formula; space group; method; result
Sn4(PO4)3; #173; r²SCAN; "number of electrons in occupied 5s states per Sn atom 1.6; DOS-weighted average of E − E_VBM over occupied Sn 5s states -3.55 eV; number of electrons in occupied 5p states per Sn atom 1.1; DOS-weighted average of E − E_VBM over occupied Sn 5p states -3.56 eV; number of electrons in occupied 3p states per P atom 1.0; DOS-weighted average of E − E_VBM over occupied P 3p states -5.87 eV"
Nb5Co4P4; #87; r²SCAN; "number of electrons in occupied 4d states per Nb atom 4.4; occupied Nb 4d band centre relative to EF -3.11 eV; number of electrons in occupied 3d states per Co atom 7.9; occupied Co 3d band centre relative to EF -2.53 eV; number of electrons in occupied 3p states per P atom 3.6; occupied P 3p band centre relative to EF -5.58 eV"
La2AgMnSe5; #63; r²SCAN; "number of electrons in occupied 4d states per Ag atom 9.7; occupied Ag 4d band centre relative to EF -4.18 eV; number of electrons in occupied 5d states per La atom 1.8; number of electrons in occupied 4f states per La atom 0.2; occupied La 4f band centre relative to EF -2.06 eV; number of electrons in occupied 3d states per Mn atom 5.3"
La2Ru2Zn2C; C2/m; r²SCAN; "number of electrons in occupied 5d states per La atom 2.3; occupied La 5d band centre relative to EF -2.27 eV; number of electrons in occupied 4f states per La atom 0.2; occupied La 4f band centre relative to EF -1.82 eV; number of electrons in occupied 4d states per Ru atom 7.4; occupied Ru 4d band centre relative to EF -2.48 eV"
Bi2CdO4; I41/amd; r²SCAN; "number of electrons in occupied 2p states per O atom 5.1; DOS-weighted average of E − E_VBM over occupied O 2p states -1.89 eV"
Li4TlBr5; #156; r²SCAN+rVV10; "number of electrons in occupied 6s states per Tl atom 1.9; DOS-weighted average of E − E_VBM over occupied Tl 6s states -3.82 eV; number of electrons in occupied 6p states per Tl atom 0.9; number of electrons in occupied 4p states per Br atom 5.7; DOS-weighted average of E − E_VBM over occupied Br 4p states -1.51 eV"
C3H5NO; P21/c; r²SCAN+rVV10; "number of electrons in occupied 2p states per C atom 2.7; DOS-weighted average of E − E_VBM over occupied C 2p states -4.13 eV; number of electrons in occupied 1s states per H atom 0.6; DOS-weighted average of E − E_VBM over occupied H 1s states -5.78 eV; number of electrons in occupied 2p states per O atom 4.7; DOS-weighted average of E − E_VBM over occupied O 2p states -2.21 eV"
PdPt5Sn2; #55; r²SCAN; "number of electrons in occupied 4d states per Pd atom 9.3; occupied Pd 4d band centre relative to EF -3.15 eV; number of electrons in occupied 5d states per Pt atom 9.1; occupied Pt 5d band centre relative to EF -3.41 eV; number of electrons in occupied 5s states per Sn atom 1.4; occupied Sn 5s band centre relative to EF -8.15 eV"
Li3NpSb2Se6; #12; r²SCAN; "number of electrons in occupied 4p states per Se atom 4.7; DOS-weighted average of E − E_VBM over occupied Se 4p states -2.77 eV"
Hf3Ni2IrGa3; P-62m; r²SCAN; "number of electrons in occupied 4s states per Ga atom 1.1; occupied Ga 4s band centre relative to EF -7.22 eV; number of electrons in occupied 4p states per Ga atom 2.5; occupied Ga 4p band centre relative to EF -3.19 eV"
La4GaTeSe2; #10; r²SCAN+rVV10; "number of electrons in occupied 5d states per La atom 2.1; occupied La 5d band centre relative to EF -2.63 eV; number of electrons in occupied 4f states per La atom 0.2; occupied La 4f band centre relative to EF -2.11 eV; number of electrons in occupied 4s states per Ga atom 1.2; occupied Ga 4s band centre relative to EF -5.54 eV"
La8Zn2Ge; #12; r²SCAN; "number of electrons in occupied 4s states per Ge atom 1.4; occupied Ge 4s band centre relative to EF -8.15 eV; number of electrons in occupied 4p states per Ge atom 2.8; occupied Ge 4p band centre relative to EF -2.10 eV"
Sc5Si2Se2; #64; r²SCAN; "number of electrons in occupied 3d states per Sc atom 2.0; occupied Sc 3d band centre relative to EF -2.23 eV; number of electrons in occupied 3p states per Si atom 3.3; occupied Si 3p band centre relative to EF -2.93 eV; number of electrons in occupied 4p states per Se atom 4.7; occupied Se 4p band centre relative to EF -5.00 eV"
YNi12B6; #36; r²SCAN; "number of electrons in occupied 4d states per Y atom 1.9; occupied Y 4d band centre relative to EF -3.01 eV; number of electrons in occupied 3d states per Ni atom 8.8; occupied Ni 3d band centre relative to EF -2.44 eV; number of electrons in occupied 2p states per B atom 2.8; occupied B 2p band centre relative to EF -4.63 eV"
Ca2RuPt3Si4; #115; r²SCAN; "number of electrons in occupied 4d states per Ru atom 7.6; occupied Ru 4d band centre relative to EF -2.54 eV; number of electrons in occupied 5d states per Pt atom 9.0; occupied Pt 5d band centre relative to EF -4.53 eV; number of electrons in occupied 3p states per Si atom 3.0; occupied Si 3p band centre relative to EF -4.04 eV"
Y2Zr3Ge4; P21/c; r²SCAN; "number of electrons in occupied 4p states per Ge atom 3.0; occupied Ge 4p band centre relative to EF -2.59 eV"